{"formula": "Cu", "sg": "Fm-3m", "case": "[011]-oriented step edge on the (100) face, 1 ML high, unreconstructed", "xc": "GGA-PBEsol", "remark": "not checked against measurements; fitted to a few narrow terraces", "step-step repulsion coefficient A (in an energy per length of A/w² for terraces of width w) [meV Å]": 149}
{"formula": "Ir", "sg": "Fm-3m", "case": "close-packed step with a triangular microfacet (type B) between (111) terraces, 1 ML high, unreconstructed", "xc": "r2SCAN+rVV10 on rescaled PBEsol geometries", "remark": "not checked against measurements; not resolved from the numerical error", "step-step repulsion coefficient A (in an energy per length of A/w² for terraces of width w) [meV Å]": 453}
{"formula": "W", "sg": "Im-3m", "case": "[001]-oriented step edge on the (110) face, 1 ML high, unreconstructed", "xc": "r2SCAN+rVV10 on rescaled PBEsol geometries", "remark": "not checked against measurements; not resolved from the numerical error", "step-step repulsion coefficient A (in an energy per length of A/w² for terraces of width w) [meV Å]": -381}
{"formula": "Rh", "sg": "Fm-3m", "case": "non-close-packed step running along [11-2] on the (111) surface, 1 ML high, unreconstructed", "xc": "LDA on rescaled PBEsol geometries", "remark": "not checked against measurements; fitted to a few narrow terraces", "step-step repulsion coefficient A (in an energy per length of A/w² for terraces of width w) [meV Å]": 299}
{"formula": "Al", "sg": "Fm-3m", "case": "[011]-oriented step edge on the (100) face, 1 ML high, unreconstructed", "xc": "r2SCAN+rVV10 on rescaled PBEsol geometries", "remark": "not checked against measurements; not converged with the slab's thickness or the k-mesh; not resolved from the numerical error", "step-step repulsion coefficient A (in an energy per length of A/w² for terraces of width w) [meV Å]": -60}
{"formula": "Mo", "sg": "Im-3m", "case": "[0-11]-oriented step edge, as found on vicinal surfaces inclined toward (100), on the (211) face, 1 ML high, unreconstructed", "xc": "RPBE on rescaled PBEsol geometries", "remark": "not checked against measurements; not resolved from the numerical error", "step-step repulsion coefficient A (in an energy per length of A/w² for terraces of width w) [meV Å]": -288}
{"formula": "Ru", "sg": "P6_3/mmc", "case": "[0001]-oriented step edge on the (10-10) face, 1 ML high, unreconstructed", "xc": "RPBE on rescaled PBEsol geometries", "remark": "not checked against measurements; not resolved from the numerical error", "step-step repulsion coefficient A (in an energy per length of A/w² for terraces of width w) [meV Å]": 256}
{"formula": "NiAl", "sg": "Pm-3m", "case": "step along [011] on the Al-terminated (100) surface, 1 ML high, unreconstructed", "xc": "RPBE on rescaled PBEsol geometries", "remark": "not checked against measurements; fitted to a few narrow terraces", "step-step repulsion coefficient A (in an energy per length of A/w² for terraces of width w) [meV Å]": 658}